{"compound": "bare Ru(0001)", "system": "reaction [C6H17N2Si]* + RuCp2 → C5H5* + [C6H17N2Si]Ru(C5H5)* (RuCp2 = bis(cyclopentadienyl)ruthenium) at a full inhibitor layer of bis(dimethylamino)dimethylsilane (bound by SiMe2(NMe2)2 → SiC6H17N2* + ½ H2; 1.9 per nm²), less one molecule per cell,, 1.57 nm² cell, gas at 10 Pa", "method": "transition-state theory on rev-vdW-DF2//r2SCAN+rVV10", "remark": "not checked against measurements; from a constrained structure, not a true saddle; with estimated vibrations", "lg(k/s⁻¹) for the reaction starting from the adsorbed state, 250 °C": -1.3}
{"compound": "amorphous HfO2 with 6.7 OH per nm²", "system": "reaction O-[C4H12NSi]* + Hf(OiPr)4 → O-Hf(OiPr)3* + [C4H12NSi]OiPr (Hf(OiPr)4 = tetraisopropoxohafnium) at a full inhibitor layer of bis(dimethylamino)dimethylsilane (bound by SiMe2(NMe2)2 + H* → SiC4H12N* + C2H7N; 1.7 per nm²), less one molecule per cell,, 1.19 nm² cell, gas at 10 Pa", "method": "transition-state theory on optB88-vdW//r2SCAN+rVV10", "remark": "not checked against measurements; crowded by its periodic images; one patch of a glass that a learned potential made; with estimated vibrations", "log10 of the net rate per site in s⁻¹ at 150 °C, for this reaction in the absence of competing ones": -6.3, "log10 of the net rate per site in s⁻¹ at 250 °C, for this reaction in the absence of competing ones": -2.7, "log10 of the net rate per site in s⁻¹ at 350 °C, for this reaction in the absence of competing ones": -2.9}